First-principles data

We ran ωB97M-V//r2SCAN+rVV10 with a CCSD(T) cluster correction on the reaction O-H* + SiMe3(OMe) → O-SiMe3* + MeOH (first ligand exchange) on α-cristobalite SiO₂(101) terminated by 4.9 non-geminal single silanol groups per nm² (surface cell area 1.63 nm²) (remark: not checked against measurements) and found that its E_ads of the unreacted molecule (negative = bound) is -0.84 eV, its reaction energy after desorption of the gaseous product, relative to the separated reactants is -0.49 eV, its reaction energy excluding product desorption (separated reactants to adsorbed products) is -1.28 eV and its energy of desorption of the gaseous product is 0.79 eV.
We ran rev-vdW-DF2//r2SCAN+rVV10 on the etch step (*Si)3SiF + H(g) → (*Si)2SiHF + *Si• (H• breaking the Si-Si back bond) on Si(111), with one F on each top Si atom (1.15 nm² cell) (remark: not checked against measurements) and found that its adsorption energy E_ads prior to reaction, with negative values for exothermic adsorption is -0.05 eV.